Calculated properties

crystal & symmetry & method & result \\
\hline
ZnZr$_2$Se$_4$ & Fd-3m & r²SCAN & Zn 3d orbital occupancy per atom 10; normalized first moment of the occupied Zn 3d projected density of states about E$_F$ -8.33 eV; Zr 4d orbital occupancy per atom 2.9; Se 4p orbital occupancy per atom 4.7; normalized first moment of the occupied Se 4p projected density of states about E$_F$ -4.24 eV \\
ZnMnSiO$_5$ & P-1 & HSE & maximum absolute local magnetic moment on Mn (atomic-sphere integration) 2.59 Bohr magnetons \\
Cs$_2$USCl$_5$ & I4mm & r2SCAN+U & average electron effective mass 9.40 mₑ \\
KBBF & R-3c & r²SCAN & magnitude of C$_Q$(Be) 0.239 MHz; highest ν$_{NQR}$(Be) 0.120 MHz; boron electric field gradient (V$_{zz}$) 2.64 ×10²¹ V/m²; η of the EFG at B 0.00; magnitude of C$_Q$(B) 2.59 MHz; highest ν$_{NQR}$(B) 1.29 MHz \\
C$_{12}$H$_9$NO$_3$S$_2$ & P-1 & r2SCAN+rVV10 & average electron effective mass 5.30 mₑ \\
K2CdZnCl6 & R-3 & r2SCAN+rVV10 & hull distance 39 meV per atom; E$_{coh}$ 3.05 eV/atom; mass per unit volume 3.16 g/cm^3 \\
CsNa2InBr6 & R3 & r2SCAN+rVV10 & cesium electric field gradient (V$_{zz}$) 7.42 ×10²¹ V/m²; η of the EFG at Cs 0.00; magnitude of C$_Q$(Cs) 0.615 MHz; highest ν$_{NQR}$(Cs) 0.132 MHz; indium electric field gradient (V$_{zz}$) -1.27 ×10²¹ V/m²; η of the EFG at In 0.00 \\
Ag$_5$PdF$_8$ & I-4 & r²SCAN & average electron effective mass 17.00 mₑ \\
BiGaHfO$_5$ & C2/c & r²SCAN & Ga 4p orbital occupancy per atom 0.8; occupied Ga 4p band center relative to the valence band maximum -3.57 eV; Hf 5d orbital occupancy per atom 1.7; occupied Hf 5d band center relative to the valence band maximum -3.37 eV; O 2p orbital occupancy per atom 5.0; occupied O 2p band center relative to the valence band maximum -2.39 eV \\
CsCuF$_6$ & R-3m & r2SCAN shifted to the HSE06 gap & long-wavelength refractive index 1.85; high-frequency dielectric constant 3.41; refractive index at 589 nm 1.99; long-wavelength birefringence 0.050; optical birefringence at 589 nm 0.069; constringence 6.6 \\
La6Sb2TeS3 & C2/m & r2SCAN+rVV10 & unscreened plasma energy of the conduction electrons 2.77 eV; minimum principal-axis bare plasma energy ħω_p,min 2.67 eV; lowest-energy plasmon 11.12 eV; α$_s$ (opaque sample) 60 %; luminous transmittance T$_{lum}$ for a 10 nm thin film 58 %; width of the hyperbolic region 0.00 eV \\
ZrZn2Ge2 & Cmcm & r²SCAN & reflectance at 450 nm 59 %; reflectance at 550 nm 60 %; reflectance at 633 nm 59 %; reflectance at 650 nm 59 % \\